DFT results

At the LAK on r2SCAN geometries level, an H atom (neighbours Ga at 1.53 Å (which has 3 O); nearest O at 2.72 and 2.82 Å) at an O vacancy holding one H (charge -1; as H on metal; the missing O was bonded to 3 Ga; nearest metals Ga at 1.7 Å, Ga at 1.7 Å, Ga at 1.7 Å, Ga at 3.5 Å and Ga at 3.7 Å) in a-In–Ga–Zn–O with cation ratio In:Ga:Zn = 1:4:1 (remark: such values missed their lab check, which had only other elements; a learned potential made the glass; metals trap two of the electrons, and in HSE06 such forms are almost never as stable as charge +1) shows a C_Q(²H) of 0.087 MHz and an asymmetry η_Q of the quadrupole coupling tensor of 0.02. At the LAK on r2SCAN geometries level, an H atom (of a hydroxyl; nearest O at 0.969 and 2.42 Å; its O has Ga at 1.90 Å (which has 4 O), Ga at 1.90 Å (4 O)) at interstitial H (charge +1; as a hydroxyl; nearest metals Ga at 2.5 Å, Ga at 2.5 Å, Ga at 2.8 Å, Zn at 3.1 Å and Zn at 3.3 Å) in amorphous gallium zinc oxide with an atomic Ga:Zn ratio of 5:1 (remark: such values missed their lab check, which had only other elements; a learned potential made the glass) shows a C_Q(²H) of 0.284 MHz and an asymmetry η_Q of the quadrupole coupling tensor of 0.09.